Computed values

- Zn6S2SeTe3 (Cm, No. 8), O_i^0, 36-atom simulation cell: PBEsol0 calculated widest gap near the Fermi level 2.503 eV, calculated gap between filled and empty levels 2.503 eV
- Pd3AuSn2Sb6 (palladium gold tin antimonide) (R-3, No. 148), (0001)-oriented surface, 11.3 Å thick layer: r²SCAN density of states within about 0.2 eV of the Fermi level 0.415 states/eV per atom